First-principles data

At the r²SCAN level, a neutral Ge-on-Si antisite (next to 4 Ge, 1 Mo, 1 Si and 4 W) in W2MoGe2Si4 [Fmm2] (27-atom cell) shows a mean outward shift of the defect site's first shell of neighbours of 0.019 Å and a largest shift of a host atom of 0.026 Å.
According to PBEsol, the neutral Si vacancy (V_Si) (site 3 of 7) in GeSi7 [No. 160] (32-site supercell) has a mean outward shift of the defect site's first shell of neighbours of -0.167 Å and a largest shift of a host atom of 0.310 Å.
At the rev-vdW-DF2 level, a neutral Mo-on-W antisite in WMoSe2Te2 [P3m1] (under +2.25% of biaxial strain in the (0001) plane, 24-atom cell) shows a mean outward shift of the defect site's first shell of neighbours of -0.001 Å and a largest shift of a host atom of 0.008 Å.
At the r²SCAN level, the neutral Zn vacancy (V_Zn) in Mg2ZnO3 [No. 164] (24-site supercell) shows a mean outward shift of the defect site's first shell of neighbours of 0.084 Å and a largest shift of a host atom of 0.101 Å.
According to PBE, a neutral Al vacancy in MnAlO3 [P-1] (30-atom cell) has a mean outward shift of the defect site's first shell of neighbours of 0.206 Å and a largest shift of a host atom of 0.453 Å.
At the PBEsol level, a neutral Mg-on-Ge antisite (Mg_Ge) in MgGa2GeN4 [No. 82] (32-site supercell) shows a mean outward shift of the defect site's first shell of neighbours of 0.156 Å and a largest shift of a host atom of 0.156 Å.
At the r²SCAN level, the neutral Se vacancy (V_Se) (site 5 of 5) in Cd6Se5Te [No. 1] (24-site supercell) shows a mean outward shift of the defect site's first shell of neighbours of -0.240 Å and a largest shift of a host atom of 1.224 Å.
According to PBEsol, a neutral P-on-Au antisite in InAuAl2P4 [Pmm2] (32-atom cell) has a mean outward shift of the defect site's first shell of neighbours of -0.149 Å and a largest shift of a host atom of 0.205 Å.
At the PBE+D3(BJ) level, the neutral S vacancy (V_S) (site 3 of 4) in W3MoS8 [No. 25] (24-site supercell) shows a mean outward shift of the defect site's first shell of neighbours of -0.037 Å and a largest shift of a host atom of 0.047 Å.
At the PBE level, the neutral Se vacancy (V_Se) (site 3 of 3) in β-digallium triselenide [No. 9] (30-site supercell) shows a mean outward shift of the defect site's first shell of neighbours of -0.084 Å and a largest shift of a host atom of 0.735 Å.
According to PBEsol, a neutral Al-on-Co antisite (Al_Co) in cobalt aluminide (CoAl) [No. 12] (36-site supercell) has a mean outward shift of the defect site's first shell of neighbours of 0.044 Å and a largest shift of a host atom of 0.148 Å.
According to rev-vdW-DF2, a neutral S-on-Te antisite (S_Te) in TaWS3Te [No. 156] (24-site supercell) has a mean outward shift of the defect site's first shell of neighbours of -0.052 Å and a largest shift of a host atom of 0.058 Å.
According to r²SCAN, the neutral Na vacancy (V_Na) in NaCu2 [No. 227] (48-site supercell) has a mean outward shift of the defect site's first shell of neighbours of -0.036 Å and a largest shift of a host atom of 0.148 Å.
At the LDA level, a neutral Si-on-Mo antisite in WMoSi4 [Cmmm] (48-atom cell) shows a mean outward shift of the defect site's first shell of neighbours of 0.033 Å and a largest shift of a host atom of 0.046 Å.
At the PBE level, a neutral Ge-on-W antisite (Ge_W) (next to 2 Ge and 8 Si) in W3Ge2Si4 [No. 42] (27-site supercell) shows a mean outward shift of the defect site's first shell of neighbours of 0.062 Å and a largest shift of a host atom of 0.085 Å.
At the r²SCAN level, the neutral W vacancy (V_W) (site 1 of 2) in W3MoSi8 [No. 12] (36-site supercell) shows a mean outward shift of the defect site's first shell of neighbours of -0.048 Å and a largest shift of a host atom of 0.079 Å.
According to PBEsol, the neutral O vacancy (V_O) (next to 3 Ga) in In2GaAlO4 [No. 164] (32-site supercell) has a mean outward shift of the defect site's first shell of neighbours of 0.042 Å and a largest shift of a host atom of 0.254 Å.
According to PBE, the neutral Bi vacancy (V_Bi) in α-BFO (30-site supercell) has a mean outward shift of the defect site's first shell of neighbours of 0.251 Å and a largest shift of a host atom of 0.367 Å.
At the PBE+D3(BJ) level, the neutral Hf vacancy (V_Hf) (site 2 of 2) in Hf3SnS8 [No. 164] (36-site supercell) shows a mean outward shift of the defect site's first shell of neighbours of -0.118 Å and a largest shift of a host atom of 0.124 Å.
According to LDA, the neutral Al vacancy (V_Al) in Ru3Al [No. 225] (32-site supercell) has a mean outward shift of the defect site's first shell of neighbours of -0.022 Å and a largest shift of a host atom of 0.086 Å.
According to r²SCAN, the neutral O vacancy (V_O) (site 3 of 3) in B-tantalum(V) oxide (28-site supercell) has a mean outward shift of the defect site's first shell of neighbours of -0.005 Å and a largest shift of a host atom of 0.127 Å.
According to PBEsol, the neutral O vacancy (V_O) (site 1 of 3) in silicon dioxide (SiO2) [No. 119] (30-site supercell) has a mean outward shift of the defect site's first shell of neighbours of -0.198 Å and a largest shift of a host atom of 0.254 Å.
At the PBEsol level, the neutral Se vacancy (V_Se) (site 4 of 4) in Cd3SSe2 [No. 8] (24-site supercell) shows a mean outward shift of the defect site's first shell of neighbours of -0.246 Å and a largest shift of a host atom of 0.874 Å.
At the PBE level, the neutral vanadium vacancy (Vac_V) (4-fold site) in TaNbV2O10 [No. 6] (28-site supercell) shows a mean outward shift of the defect site's first shell of neighbours of 0.295 Å and a largest shift of a host atom of 1.035 Å.
According to r²SCAN, a neutral Si-on-Sn antisite (Si_Sn) in Si5Ge4Sn [No. 44] (50-site supercell) has a mean outward shift of the defect site's first shell of neighbours of -0.177 Å and a largest shift of a host atom of 0.180 Å.
At the rev-vdW-DF2 level, a neutral Sb-on-Te antisite (6-fold site) in GeSb2Se2Te2 [R3m] (28-atom cell) shows a mean outward shift of the defect site's first shell of neighbours of -0.047 Å and a largest shift of a host atom of 0.395 Å.
According to r²SCAN, the neutral La vacancy (V_La) in FeB-type lanthanum monosilicide (32-site supercell) has a mean outward shift of the defect site's first shell of neighbours of 0.046 Å and a largest shift of a host atom of 0.106 Å.
According to PBE+D3(BJ), a neutral W vacancy (site 2 of 3) in W3MoSe8 [Pmm2] (24-atom cell) has a mean outward shift of the defect site's first shell of neighbours of -0.036 Å and a largest shift of a host atom of 0.056 Å.
At the PBEsol level, the neutral Te vacancy (V_Te) (next to 2 In and 4 Li) in lithium indium telluride (LiInTe2) [No. 123] (32-site supercell) shows a mean outward shift of the defect site's first shell of neighbours of 0.197 Å and a largest shift of a host atom of 0.225 Å.
At the PBEsol level, the neutral N vacancy (V_N) (next to 1 Mo and 3 W) in WMoN2 [No. 156] (36-site supercell) shows a mean outward shift of the defect site's first shell of neighbours of -0.102 Å and a largest shift of a host atom of 0.198 Å.
At the PBE level, the neutral Al vacancy (V_Al) (site 1 of 2) in Ga2AlN3 [No. 156] (36-site supercell) shows a mean outward shift of the defect site's first shell of neighbours of 0.275 Å and a largest shift of a host atom of 0.291 Å.
According to PBEsol, the neutral Re vacancy (V_Re) in Re3As2S3 [No. 189] (24-site supercell) has a mean outward shift of the defect site's first shell of neighbours of 0.016 Å and a largest shift of a host atom of 0.106 Å.